We ran PBE0-D3(BJ)//ωB97X-D3(BJ) on the gas-phase reaction e + Co(CO)(NO)(N2) → CO⁺ + Co(NO)(N2) + 2e (remark: not checked against measurements) and found that its 0 K thermochemical threshold energy is 15.48 eV.
When the gas-phase reaction e + Ta(CF3)Cl4 → CF3⁺ + TaCl4 + 2e is calculated with ωB97M-V//ωB97X-D3(BJ) (remark: not checked against measurements), the 0 K thermochemical threshold energy is 11.02 eV.
We ran B2GP-PLYP-D3(BJ)//ωB97X-D3(BJ) on gas-phase dissociative attachment (e + ScCl2(SH) → SH + ScCl2⁻) (remark: not checked against measurements) and found that its 0 K thermochemical threshold energy is 2.48 eV.
When the gas-phase DEA reaction PH(OH) + e⁻ → P(OH) + H⁻ is calculated with CCSD(T)//ωB97X-D3(BJ) (remark: not checked against measurements), the 0 K thermochemical threshold energy is 2.37 eV.
When the gas-phase dissociative ionization e⁻ + WFCl3 → WFCl2 + Cl⁺ + 2 e⁻ is calculated with PBE0-D3(BJ)//ωB97X-D3(BJ) (remark: not checked against measurements), the 0 K thermochemical threshold energy is 16.77 eV.
We ran CCSD(T)//ωB97X-D3(BJ) on dissociative electron attachment to gas-phase IrF3Cl yielding IrF2Cl⁻ + F (remark: not checked against measurements; a ground state's spin is unsure) and found that its 0 K thermochemical threshold energy is 0.25 eV.
When the gas-phase ion-pair formation e⁻ + Ta(OMe)5 → Ta(OMe)4⁺ + OCH3⁻ + e⁻ is calculated with PBE0-D3(BJ)//ωB97X-D3(BJ) (remark: not checked against measurements), the 0 K thermochemical threshold energy is 7.34 eV.
When the gas-phase dissociative ionization e⁻ + CH3C≡CH → C2H + CH3⁺ + 2 e⁻ (parent molecule: propyne) is calculated with r²SCAN-D4//ωB97X-D3(BJ), the 0 K thermochemical threshold energy is 15.34 eV.
When the ionizing collision of an electron with a free NbOCl3 molecule producing NbCl3 + O⁺ + 2e is calculated with B2GP-PLYP-D3(BJ)//ωB97X-D3(BJ) (remark: not checked against measurements), the 0 K thermochemical threshold energy is 21.41 eV.
We ran r²SCAN-D4//ωB97X-D3(BJ) on the gas-phase ion-pair formation e⁻ + NiF → Ni⁺ + F⁻ + e⁻ (remark: not checked against measurements; an electronic state is unsure) and found that its 0 K thermochemical threshold energy is 9.38 eV.
We ran ωB97M-V//ωB97X-D3(BJ) on the gas-phase dissociative electron attachment e⁻ + Zr(NMe2)2(OH) → Zr(NMe2)2 + OH⁻ (remark: not checked against measurements; a ground state's spin is unsure; spin-contaminated) and found that its 0 K thermochemical threshold energy is 3.89 eV.
When the gas-phase dissociative electron attachment e⁻ + GeH(vinyl) → Ge(vinyl) + H⁻ is calculated with r²SCAN-D4//ωB97X-D3(BJ) (remark: not checked against measurements), the 0 K thermochemical threshold energy is 2.17 eV.
When the gas-phase dissociative ionization e⁻ + SiCl2(NMe2) → SiCl2 + NMe2⁺ + 2 e⁻ is calculated with B2GP-PLYP-D3(BJ)//ωB97X-D3(BJ) (remark: not checked against measurements; a ground state's spin is unsure; the ion is taken intact, though it has a lower isomer), the 0 K thermochemical threshold energy is 11.15 eV.
When the gas-phase ion-pair formation e⁻ + SiF(OEt) → Si(OEt)⁺ + F⁻ + e⁻ is calculated with CCSD(T)//ωB97X-D3(BJ) (remark: not checked against measurements), the 0 K thermochemical threshold energy is 9.26 eV.
When the polar dissociation of an isolated PH(SiH3) molecule by electron impact to isomerized P(SiH3)⁺ and H⁻ is calculated with B2GP-PLYP-D3(BJ)//ωB97X-D3(BJ) (remark: not checked against measurements), the 0 K thermochemical threshold energy is 10.64 eV.
When the gas-phase dissociative electron attachment e⁻ + Ti(vinyl)Cl3 → Ti(vinyl)Cl2 + Cl⁻ is calculated with ωB97M-V//ωB97X-D3(BJ) (remark: not checked against measurements; unsure, as CCSD(T) disagrees), the 0 K thermochemical threshold energy is 0.22 eV.
We ran r²SCAN-D4//ωB97X-D3(BJ) on the gas-phase dissociative electron attachment e⁻ + B(OEt)2 → B(OEt)⁻ (as loosely held pieces) + OEt (remark: not checked against measurements; a structure keeps a stray imaginary mode) and found that its 0 K thermochemical threshold energy is 2.68 eV.
When the gas-phase dissociative ionization e⁻ + GeH3(vinyl) → GeH3⁺ + C2H3 + 2 e⁻ is calculated with CCSD(T)//ωB97X-D3(BJ) (remark: not checked against measurements), the 0 K thermochemical threshold energy is 11.63 eV.
We ran B2GP-PLYP-D3(BJ)//ωB97X-D3(BJ) on the gas-phase dissociative ionization e⁻ + SnCl(NH2)2 → Sn(NH2)2⁺ + Cl + 2 e⁻ (remark: not checked against measurements) and found that its 0 K thermochemical threshold energy is 10.43 eV.
When the gas-phase DEA reaction TiH2 + e⁻ → TiH + H⁻ is calculated with PBE0-D3(BJ)//ωB97X-D3(BJ) (remark: not checked against measurements), the 0 K thermochemical threshold energy is 1.96 eV.
We ran PBE0-D3(BJ)//ωB97X-D3(BJ) on the production of SH⁻ plus Sb(SH)2 by dissociative attachment of a free electron to vapor-phase Sb(SH)3 (remark: not checked against measurements) and found that its 0 K thermochemical threshold energy is 0.35 eV.
When the gas-phase dissociative ionization e⁻ + HfCl2(NEtMe) → HfCl(NEtMe)⁺ (rearranged) + Cl + 2 e⁻ is calculated with r²SCAN-D4//ωB97X-D3(BJ) (remark: not checked against measurements), the 0 K thermochemical threshold energy is 11.37 eV.
We ran CCSD(T)//ωB97X-D3(BJ) on the gas-phase dissociative electron attachment e⁻ + BHFCl → BHF⁻ + Cl (remark: not checked against measurements) and found that its 0 K thermochemical threshold energy is 4.95 eV.
We ran r²SCAN-D4//ωB97X-D3(BJ) on dissociative electron attachment to gas-phase ScOCl yielding ScCl⁻ + O (remark: not checked against measurements) and found that its 0 K thermochemical threshold energy is 6.22 eV.